Calculated properties

One HF molecule in densified amorphous SiO2 (at one cell's bottleneck, in a ring of 9 Si and 9 O atoms, centred 1.9 Å from the nearest atom of the undisturbed glass, closest contact H to O 1.55 Å) was studied in r2SCAN+rVV10 (remark: not checked against measurements; the glass is a bond-switching model; a lower path may be missing), where its energy barrier for permeation from the gas phase to the highest saddle point on the most favourable path through the glass equals 0.53 eV, its migration energy Em (deepest site to the peak of the lowest-barrier path across the glass) equals 0.99 eV and its zero-point energy correction to the permeation barrier equals 0.09 eV.

Within GGA-PBEsol, the band of the Si-N stretch of NH2 bonded to Si (mixed with the motion of the slab's own bonds; 4 modes per cell) at the reacting site before the step N-H* + Hf(MeCp)2Me(OMe) → N-Hf(MeCp)2(OMe)* + CH4 on β-Si3N4(0001) with NH2 and NH coverages of 6.0 and 6.0 nm⁻² (in-plane cell area of 1.5 nm²) (remark: not checked against measurements; rough, from few k-points) is found to have an absolute IR intensity A per cell (E ∥ surface, both directions summed) of 410 km/mol.

Ge at the As position in B3 AlAs (q = +1, S = 2/2, without phonon–carrier scattering, n_def = 1×10²⁰ cm⁻³) was studied in r2SCAN + T-matrix and Boltzmann transport (remark: this method missed its lab check on dopants that give free carriers; leaves out scattering by the defect's spin or reorientation; rough, as its electronic state depends on the k-points; sensitive to a small gap between the defect's levels), where its average phonon-defect scattering rate at 0.5 THz due to the mass difference only equals 1.5e-05 ns⁻¹, its average phonon-defect scattering rate at 1 THz due to the mass difference only equals 0.00026 ns⁻¹, its average phonon-defect scattering rate at 1.5 THz due to the mass difference only equals 0.0016 ns⁻¹, its average phonon-defect scattering rate at 2 THz due to the mass difference only equals 0.0075 ns⁻¹, its average phonon-defect scattering rate at 3 THz due to the mass difference only equals 0.081 ns⁻¹ and its average phonon-defect scattering rate at 4 THz due to the mass difference only equals 0.094 ns⁻¹.

Within r2SCAN+rVV10//rev-vdW-DF2, the reaction CH3OH* → CH2OH* + H* on Ir(111) precovered with 1.9 (EtCp) per nm² (1.61 nm² cell) (remark: not checked against measurements) is found to have a ΔEr (each adsorbed species calculated separately) of -0.12 eV.

Within RPBE + defect scattering theory, an added La atom in Al2La (space group Fd-3m) (having taken the site of one Al, which it pushed off) (remark: not checked against measurements; less reliable, as a host atom has left its site) is found to have a Δρ0/c in the dilute limit of 76.3 μΩ cm per at.%.

A surface Ta atom (bonded to 10 Ta, and to 2 Si of the adsorbate; level with the adsorbate-free surface's top heavy atom) beside the adsorbed product of the step Si2H6 → SiH3* + SiH3* on clean (110) surface of tantalum (at a coverage of 0.81/nm²) was studied in r2SCAN ΔSCF on r2SCAN+rVV10 geometries (remark: its lab check passed, but had no case like this; the product may have lower forms), where its Ta 4f7/2 BE (vs. EF, one-point calibration to experiment) equals 21.63 eV, its Ta 4f7/2 binding energy shift relative to the substrate peak equals 0.06 eV, its ΔBE_initial(Ta 4f7/2) vs. substrate peak equals 0.04 eV and its final-state relaxation term in BE(Ta 4f7/2) − BE(substrate Ta 4f7/2) equals 0.02 eV.

Within DD-PBE0 on HSE06 geometries, Ge on La's site next to interstitial O in hexagonal La2O3 (space group P-3m1) (charge 0, spin 1/2, about C1 symmetry, nucleus: O with 4 La at 2.31 to 2.62 Å, part of the defect, 5.65 Å from the atom with the most spin) (remark: this charge is never the stable one) is found to have a ¹⁷O isotropic hyperfine coupling constant of 0.01 MHz, a ¹⁷O dipolar hyperfine coupling T (A∥ = a_iso + 2T) of -0.06 MHz, a quadrupolar coupling constant χ of oxygen-17 of -1.50 MHz and a Voronoi atomic spin population ρ of 0.000 electrons.

Br interstitial migration in Ni2Si (space group Pnma) (kick-out configuration with Br in place of Si at the energy minimum, transport along the fastest axis [001], HBr/H2 atmosphere with 1 bar of each gas, hypothetical dilute solution with no compound forming) was studied in r2SCAN + harmonic transition-state theory (remark: not checked against measurements; the whole cell distorts with the interstitial, so it may depend much on the cell's size; the small cell strains the interstitial, raising its energy; the small cell strains the saddle, raising its energy; the whole cell distorts at a saddle, so it may depend much on the cell's size; one saddle of the network is mostly a move of host atoms, with an assumed prefactor; an unconverged hop may be higher; a lower path may have been missed), where its log10 P (permeability in atoms/m/s, T = 100 °C) equals -105.3, its log10 P (permeability in atoms/m/s, T = 400 °C) equals -50.9 and its log10 P (permeability in atoms/m/s, T = 800 °C) equals -25.6.

Within r2SCAN+rVV10 + harmonic transition-state theory on rescaled r2SCAN geometries and vibrations, H interstitial migration in NiSi2 (space group Fm-3m) (without tunneling correction, p(H2) = 1 bar, dilute limit assumed, compound formation ignored) (remark: not checked against measurements; reaching this path from the most stable site may cost more) is found to have a log10 P (permeability in atoms/m/s, T = 100 °C) of -6.5, a log10 P (permeability in atoms/m/s, T = 400 °C) of 4.9 and a log10 P (permeability in atoms/m/s, T = 800 °C) of 10.3.

P interstitial migration in Pd (space group Fm-3m) (PH3/H2 atmosphere at 1 bar per gas, treated as a dilute solid solution with no compound precipitation) was studied in r2SCAN + harmonic transition-state theory (remark: not checked against measurements; run without spin, though r2SCAN would give the crystal moments; beyond the dilute limit, so only a formal value), where its log10 P (permeability in atoms/m/s, T = 100 °C) equals 22.9, its log10 P (permeability in atoms/m/s, T = 400 °C) equals 23.3 and its log10 P (permeability in atoms/m/s, T = 800 °C) equals 23.5.

The ligand transfer F* + Ga(NMe2)3 → NMe2* + GaF(NMe2)2, which hands NMe2 to a top Li atom (originally bonded to 5 F) on LiF(100) (1.18 nm² cell) was studied in ωB97M-V//r2SCAN+rVV10 (remark: not checked against measurements), where its adsorption energy of the unreacted molecule (negative = exothermic) equals -1.09 eV and its energy of the separated products relative to the separated reactants, in the most stable surface configuration found equals 2.24 eV.

Within HSE06, an O vacancy near the interface of monoclinic ZrO2(001) on amorphous SiO2 (2.6 Å into the monoclinic ZrO2 from interface 2, at a site bonded to 4 Zr) (remark: one site in one model; this method missed its lab check) is found to have a vertical charge-transition level from +1 to 0, measured from the m-ZrO2 valence-band maximum of 4.94 eV, a Franck-Condon relaxation energy in charge state 0 after the vertical transition from +1 of 0.98 eV, a vertical charge-transition level from 0 to +1, measured from the m-ZrO2 valence-band maximum of 2.93 eV, a Franck-Condon relaxation energy in charge state +1 after the vertical transition from 0 of 1.03 eV and a ΔQ (+1/0) of 3.1 amu^½ Å.

CH2OH adsorbed on the MeCp-precovered Ru(0001) surface (1.9 MeCp/nm²) (in-plane cell area 1.59 nm²) was studied in RPBE//rev-vdW-DF2 (remark: the same calculation in rev-vdW-DF2 missed its lab check on clean surfaces), where its ΔE_form with CH4, H2O and H2 gases as the energy reference equals 1.89 eV.

the reaction AlH(CH3)2F* → Al(CH3)2F* + H* on Al/Ru-terminated RuAl(110) was studied in rev-vdW-DF2 (remark: this method missed its lab check; the saddle has no imaginary mode on a rigid slab; the saddle is mainly another motion than the bond's breaking), where its activation barrier relative to the adsorbed reactant equals 0.00 eV.

An In atom (neighbours O at 2.14, 2.14, 2.22, 2.22 and 2.53 Å; H at 1.91 Å; nearest metal Ga at 3.00 Å; 1.91 Å from the defect) at an O vacancy holding two H (charge 0; as two H on metals; the missing O was bonded to 2 In and 1 Ga; nearest metals Ga at 2.0 Å, In at 2.0 Å, In at 2.2 Å, Ga at 3.2 Å and Ga at 3.4 Å) in amorphous In-Ga-Zn oxide (In:Ga:Zn = 3:2:1) was studied in r²SCAN (remark: not checked against measurements; a learned potential made the glass; with the core hole its sign may differ), where its initial-state indium 1s core-electron binding energy minus its mean value in the film without defects equals 0.37 eV and its In 1s BE shift (initial state only, same atom, defective minus pristine) equals 0.28 eV.

Within binary-encounter-Bethe (BEB) theory on G0W0 levels//ωB97X-D3(BJ), gaseous Ni(OH)(Me-amd) (name: (N,N'-dimethylacetamidinato)(hydroxo)nickel) (remark: not checked against measurements) is found to have a maximum total ionisation cross section by electron impact of 20.7 Å² and an E(σ_max) for electron-impact ionization of 86 eV.

Within transition-state theory on RPBE//r2SCAN+rVV10, the reaction CoCp(CO)2 → Co(C5H5)(CO)* + CO* (dissociative adsorption) on clean (0001) surface of Ti (A = 1.19 nm² per surface cell) (remark: r2SCAN+rVV10 missed its lab check on barriers; its electronic state is in doubt; may bind too weakly, as it quenches the slab's magnetism in r2SCAN+rVV10; r2SCAN+rVV10's magnetism here may be an artefact) is found to have a log10(k/s⁻¹) from the adsorbed state at 100 °C of 4.4, a log10(k/s⁻¹) from the adsorbed state at 200 °C of 6.2, a log10(k/s⁻¹) from the adsorbed state at 300 °C of 7.4 and a log10(k/s⁻¹) from the adsorbed state at 400 °C of 8.2.

the surface step SiClOC(CH3)(CHC(CH3)(O))* → SiOC(CH3)(CHC(CH3)(O))* + Cl* on the Co/Si-terminated CoSi2(110) surface was studied in r2SCAN+rVV10//rev-vdW-DF2 (remark: not checked against measurements), where its ΔEr (each adsorbed species calculated separately) equals 0.29 eV.

Within r2SCAN+rVV10, one Cs atom on free-standing graphene with a divacancy rebuilt as three pentagons and three heptagons (where it lands) is found to have an electrons lost by Cs according to Bader charge analysis of 0.89 e, a site-projected moment of Cs (Hirshfeld scheme) of 0.00 Bohr magnetons, a net spin magnetization of 0.0 Bohr magnetons and a closest Cs–C distance of 3.24 Å.

V_C near the nitrided SiO2/4H-SiC interface on the polar faces (6.4 Å into the 4H-SiC from interface 1, the Si face, (0001), of 4H-SiC against nitrided SiO2, at a site bonded to 4 Si) was studied in r²SCAN (remark: one site in one model; the same calculation in HSE06 missed its lab check), where its effective Hubbard correlation energy U of the defect at charge +1 equals 0.21 eV, its effective Hubbard correlation energy U of the defect at charge 0 equals 1.04 eV and its effective Hubbard correlation energy U of the defect at charge -1 equals 0.16 eV.

Within r2SCAN+rVV10, AsH3 adsorbed on bare TiN(111), ending in Ti (coverage 1.08 per nm², intact) (remark: the slab's magnetism is unchecked; the slab's magnetism is probably much exaggerated; at best metastable, as a reacted form is lower in r2SCAN+rVV10) is found to have a d_min(As_ads-Ti_surf) of 2.60 Å and a largest Δr(As–H) upon adsorption of 0.001 Å.

Fe on Ga's site next to Mg on Ga's site in beta-Ga2O3 (space group C2/m) (charge 0, spin 2, on the Ga site with 6 O at a mean 2.00 Å and the Ga site with 6 O at a mean 2.00 Å, about C1 symmetry, nucleus: O with 2 Ga at 1.87 to 1.99 Å and 1 Fe at 1.89 Å, 1.89 Å from the atom with the most spin) was studied in HSE06, where its p-projected spin magnetization within the atom's PAW sphere equals 0.025 electrons.

Within HSE06 ΔSCF on r2SCAN+rVV10 geometries, a surface Ge atom (bonded to H and 3 Ge; 0.5 Å below the adsorbate-free surface's top heavy atom) beside the adsorbed product of the step H2O → OH* + H* (H2O dissociates at a bond to H) on clean Ge(100)-p(2×2) surface with asymmetric dimers (at a coverage of 0.78/nm²) (remark: a 3p hole stands in for the 3d one; the product may have lower forms) is found to have a Ge 3d5/2 core ionization energy (relative to the vacuum level of the surface with no adsorbate, calibrated using one experimental peak) of 33.84 eV and a Ge 3d5/2 binding energy shift relative to the substrate peak of 0.02 eV.

Pr-doped m-ZrO2 (P21/c), 6.25 cat% Pr, with 1.56% compensating O vacancies (zero external stress, random alloy modelled by one Zr30Pr2O63 SQS) was studied in HSE06 on r2SCAN+rVV10 geometries (remark: not checked against measurements), where its energy relative to the polar o-phase (Pca2_1) equals -37.2 meV per formula unit.

Mg at an interstitial site in molybdenite (MoS2) (space group P6_3/mmc) was studied in DD-RSH-CAM (remark: a lower state may be missing; a less sure level; may be too deep; a charge may not be stable; this method missed its lab check), where its (2+/+) CTL below the CBM equals 0.39 eV and its (+/0) CTL below the CBM equals 0.16 eV.

An In atom (bonded to 4 O; 3.18 Å from the defect) at interstitial H (charge +1; as a hydroxyl; nearest metals In at 2.6 Å, Ga at 2.7 Å, In at 2.7 Å, In at 2.9 Å and In at 3.0 Å) in In-Ga-Zn oxide (amorphous, 3:1:1 metal atomic ratio) was studied in r²SCAN (remark: not checked against measurements; a learned potential made the glass; without the cell's charged background, about 0.2 eV higher per unit of positive charge; with the core hole its sign may differ), where its initial-state indium 1s core-electron binding energy minus its mean value in the film without defects equals 0.17 eV and its In 1s BE shift (initial state only, same atom, defective minus pristine) equals 0.24 eV.

Within rev-vdW-DF2, Si3H8(ads) → SiH3SiHSiH3(ads) + H(ads) on Si-terminated Mo5Si3(110) (remark: this method missed its lab check; it probably has a faster way to split; a reactant or product has no intact minimum) is found to have an ETS relative to the gas-phase reactant of -1.07 eV.

Within r²SCAN, Ga on the P site in zinc-blende GaP (spin-polarized, total moment 2 μB at charge state 0 and 1 μB at charge state -1) (remark: the spin is unsure; such energies were too low in their lab check) is found to have a vertical emission energy for radiative capture of an electron by the defect in charge state 0 of 1.00 eV, a vertical optical transition energy for electron ionization at q = -1 of 1.44 eV, a vertical PL energy, valence band hole captured by the defect at q = -1 of 0.41 eV and a vertical excitation energy from the VBM to the defect level, initial charge state 0 of 0.85 eV.

An O atom (bonded to 3 Ga; 3.52 Å from the defect) at interstitial H (charge -1; as a hydroxyl; nearest metals Ga at 2.3 Å, Ga at 2.8 Å, Ga at 2.8 Å, Ga at 2.8 Å and Ga at 3.2 Å) in amorphous In-Ga mixed oxide with a molar In-to-Ga ratio of 1:5 was studied in LAK on r2SCAN geometries (remark: such values missed their lab check; a learned potential made the glass; the structure isn't a minimum in HSE06; metals trap two of the electrons, and in HSE06 such forms are almost never as stable as charge +1), where its ¹⁷O C_Q equals 5.27 MHz.

a single Ir adatom at an A step (with a square microfacet) of Hf(0001) was studied in GGA-PBEsol, where its step attachment energy at the ascending step edge, relative to the terrace (negative if bound to the step) equals -0.858 eV.

the reaction H2* + I* → HI* + H* on Al/Cu-terminated η2-CuAl(001) (axes b < c < a) was studied in harmonic transition-state theory on rev-vdW-DF2 (remark: this method missed its lab check on barriers), where its log10 k_fwd (s⁻¹ per site, unit coverages) at 200 °C equals -3.8, its log10 k_fwd (s⁻¹ per site, unit coverages) at 300 °C equals -1.3, its log10 k_fwd (s⁻¹ per site, unit coverages) at 400 °C equals 0.4 and its log10(k_rev/s⁻¹) at 300 °C, per site at unit coverages equals 12.5.

Within PBEsol on r2SCAN geometries, La on Hf's site (2.4 Å into the orthorhombic Hf0.5Zr0.5O2 from the electrode's outer plane that the polarization points towards; nearest its centre are La at 0.0 Å, O at 2.4 Å and O at 2.4 Å) in a stack of orthorhombic Hf0.5Zr0.5O2 between W(001) electrodes (remark: atoms' shifts narrowly missed their lab check; one small model of the interface) is found to have a defect-induced W 4f core-level binding-energy shift without final-state effects, for an individual atom 3.4 Å from the defect centre of -0.17 eV, a defect-induced Zr 3d XPS binding energy shift in the initial-state approximation, averaged over 2 atoms located 3.6 Å from the center of the defect of -0.07 eV, a defect-induced W 4f core-level binding-energy shift without final-state effects, for an individual atom 3.6 Å from the defect centre of 0.05 eV, a defect-induced Hf 4f core-level binding-energy shift without final-state effects, for an individual atom 3.7 Å from the defect centre of -0.09 eV, a defect-induced Zr 3d core-level binding-energy shift without final-state effects, for an individual atom 3.7 Å from the defect centre of -0.18 eV and a defect-induced O 1s core-level binding-energy shift without final-state effects, for an individual atom 3.7 Å from the defect centre of 0.14 eV.